Simulation summary

trigonal Nb2MnBa3O9 (P-3m1, no. 164); r2SCAN+U; sum of the elastic compliance constants s11 and s12 at 0 K 3.53 1/TPa; s13(0 K) -1.13 1/TPa; s33(0 K) 4.65 1/TPa
half-Heusler MgPdSb (F-43m); r2SCAN meta-GGA; phonon energy at which the cumulative resistivity at 77 K reaches 50% of its total 12 meV
MgNi3F8 (R-3m), at 600 K; r2SCAN+U+rVV10; median phonon MFP for thermal transport 8.9 nm; median phonon group velocity (heat-carrying modes) 3.1 km s⁻¹; median lifetime of heat-carrying phonons 2.7 ps
rhombohedral Fe3V2Ge2 (R3m, no. 160); r2SCAN meta-GGA; Fröhlich polaron constant α of conduction electrons 0.217; electron polaron binding energy 10 meV; polaron-renormalized electron effective mass 0.58 mₑ; Fröhlich coupling constant α for holes 0.388; h⁺ polaron binding energy 18 meV; hole polaron effective mass 2.0 mₑ